DFT results

| formula | case | theory | remark | ⁷¹Ga C_Q [MHz] |
|---|---|---|---|---|
| low-density a-InGaZnO$_4$ (ρ = 4.75 g/cm³) | Ga atom (bonded to 4 O at 1.81 to 1.91 Å), pristine structure from quench run 5 | r2SCAN with semicore states | such values missed their lab check; a learned potential made the glass | 13.4 |